Calculated properties

Si: silicon with 1 Pd and 2 H added, and 1 Si removed, in charge state −1, structure c0b74b; r2SCAN meta-GGA; ΔE vs. initial structure: -2.36 eV